Calculated properties

| Crystal | Space group | Case | Method | Remark | Result | lab value |
|---|---|---|---|---|---|---|
| C4HfNb2Ta | C2/m, #12 | -3% isotropic strain within the (001) plane | DFT-PBEsol | - | longest distance from Nb to its first shell of neighbours 2.267 Å; strain normal to the (001) plane 1.703 % | - |
| AlGaN3Y | P21, #4 | - | DFT-PBE | - | shortest distance from N to its first shell of neighbours 1.889 Å; longest distance from N to its first shell of neighbours 2.026 Å | - |
| ZnSiO3 (zinc metasilicate) | R32, #155 | uniaxial [0001] strain of -3% | DFT-PBEsol | - | mean transverse strain 0.633 % | - |
| WPdSi | I4mm | - | revTPSS | - | density of states within about 0.2 eV of the Fermi level 0.918 states/eV per atom; mean Fermi velocity 3.189 10⁵ m/s | - |
| O8Si3Ti | C2, #5 | - | DFT (LDA) | - | volume 16.5 Å³ per atom | - |
| LiBiO3 (lithium bismuthate) | R-3c, #167 | - | DFT (LDA) | - | bulk modulus 117 GPa | - |
| Al2O6SnSr | P4/mmm, #123 | at 8 gigapascals | DFT-PBEsol | - | volume 9.9 Å³ per atom | - |
| ordered Ta0.125Nb0.875N | Fmm2, #42 | - | revTPSS | - | volume 10.8 Å³ per atom | - |
| Hf2O9Pb3Zr | Cm, #8 | - | DFT-PBE | doubtful | hole mass (harmonic mean over directions) 0.885 m_e | - |
| N3Sc2Y | P-3m1, #164 | - | CHGNet 0.3.0 (machine-learned potential) | - | volume 12.7 Å³ per atom | - |
| zinc-blende cadmium(II) telluride | F-43m, #216 | - | optB86b-vdW | - | bulk modulus 39 GPa | bulk modulus = 42.4 GPa (zincblende) |
| TbTe2 | P4/nmm, #129 | +0.75% isotropic strain within the (001) plane | DFT-PBEsol | doubtful | energy relative to the unstrained cell 1.272 meV/atom | - |
| Al2C2GeSc2 | R3m, #160 | - | SevenNet-0 (machine-learned potential) | - | bulk modulus 105 GPa | - |
| Rb2Sn2O5 | P4/mmm | - | optB88-vdW | - | bulk modulus 73 GPa | - |
| ClH2LiO | Cmcm, #63 | -0.75% isotropic strain within the (100) plane | DFT-PBE | - | electron effective mass 0.47 electron masses | - |
| W2Re | Fmmm | +1% biaxial strain in the (001) plane | DFT-PBEsol | - | density of states within about 0.2 eV of the Fermi level 0.773 states/eV per atom; mean Fermi velocity 6.584 10⁵ m/s; energy relative to the unstrained cell 5.178 meV/atom; mean in-plane stress, positive in tension 5.306 GPa | - |